Simulation summary

lutetium-doped wurtzite AlN (16.7% of cation sites) ((0001) film, -1% biaxial strain, one Al<sub>40</sub>Lu<sub>8</sub>N<sub>48</sub> SQS, single-domain) was studied in r²SCAN+rVV10 (remark: not checked against measurements), where its e<sub>33</sub> equals 1.60 C/m², its e<sub>31</sub> equals -0.73 C/m², its e<sub>15</sub> equals -0.39 C/m² and its piezoelectric modulus e<sub>31</sub>,f of a laterally clamped film equals -1.37 C/m².
The reaction O-H* + SiH2(NEt2)2 → O-SiH2(NEt2)* + HNEt2 (SiH2(NEt2)2 = bis(diethylamino)silane) on methylated amorphous SiO2 (a model of SiOCH), with 2.8 Si-CH3 and 1.4 OH per nm² (1.45 nm² cell, gas at 10 Pa) was studied in transition-state theory on HSE06-D3(BJ)//r²SCAN+rVV10 (remark: r2SCAN+rVV10 missed its lab check on sticking probabilities; a higher saddle may lie on the way; one patch of a glass that a learned potential made; the slab may have a lower form), where its Arrhenius activation energy E<sub>a</sub> with the adsorbed state as initial state, T = 250 °C equals 0.51 eV, its log10 of the forward rate constant from the adsorbed state (s⁻¹) at 250 °C equals 7.2, its log10 of the backward rate constant (s⁻¹) at 250 °C equals 6.9 and its log10 of the reaction probability per surface collision at 250 °C equals -2.8.
An In atom (bonded to 4 O; to 6 O without the defect; 3.24 Å from the defect) at interstitial H (charge -1; as a hydroxyl; nearest metals Zn at 2.3 Å, Ga at 2.4 Å, Ga at 2.4 Å, In at 2.8 Å and In at 3.2 Å) in amorphous In-Ga-Zn oxide (In:Ga:Zn = 1:3:2) was studied in r2SCAN meta-GGA (remark: such values missed their lab check, which had only other elements; a learned potential made the glass; metals trap two of the electrons, and in HSE06 such forms are almost never as stable as charge +1; includes a lasting rearrangement of the glass), where its quadrupole coupling constant C_Q of ¹¹⁵In equals -360 MHz and its asymmetry parameter η of the electric field gradient tensor equals 0.82.
A copper substitutional on hafnium (Cu<sub>Hf</sub>) in m-hafnium oxide (total magnetization (μB): 1 for q = 0, 2 for q = -1, metastable minimum for q = 0) was studied in DD-r²SCAN (remark: the same atoms are lower as another defect; may be a broken-symmetry spin state; the spin is unsure; such values missed their lab check), where its vertical emission energy for radiative electron capture at charge state 0 equals 4.18 eV.
the reaction Mo((CH3)3CN)2(N(CH3)2)2(g) + 9 H2(g) → Mo(s) + 2 N2(g) + 12 CH4(g) was studied in ωB97M-V with measured sublimation enthalpies (remark: this method missed its lab check), where its enthalpy of reaction at 298 K equals -9.15 eV.
Rh/Rh(111), single adatom at a B-type step with alternating Rh and Ru edge atoms was studied in r²SCAN+rVV10 (remark: this method missed its lab check on metal adatoms; the slab's magnetism may be an artefact; the added element's arrangement is assumed), where its energy change on adsorbing a free atom at the step's foot (negative if bound) equals -5.267 eV.
the aqueous cleavage of the Si-N bond of Si(NH2)3-NHSi(NH2)3 (a cluster model of silicon nitride) by water (helped by H3PO4) (3 further explicit waters, etchant at 1 mol/L, associative path) was studied in r²SCAN-D4/SMD//B3LYP-D4 (remark: this method missed its lab check; in ωB97M-V/SMD it lies below a neighboring minimum, so is no barrier from that side), where its Gibbs free energy of the second transition state (H transfer) relative to the separated reactants at 25 °C equals -45.5 kJ mol⁻¹.
the aqueous cleavage of the Ga-O bond of [Ga(OH)3-OSi(OH)3]⁻ (a cluster model of a silicate of Ga) by HF with H3O⁺ (microsolvated by 3 additional H2O, c(preassociated etchant) = 1 mol/L, entering ligand first adds to the metal center) was studied in PBE0-D3(BJ)/SMD//B3LYP-D4 (remark: this method missed its lab check; the change with temperature is unreliable; the metal has fewer neighbors than in many solids, so may react far more easily than its film; the metal may hold too few waters; ωB97M-V's barriers on metals are below measured ones; forms with a further bridge, which can be much lower, were left out), where its lg(k/s⁻¹) per bond from Eyring theory at 80 °C and c(preassociated etchant) = 1 mol/L equals 8.3.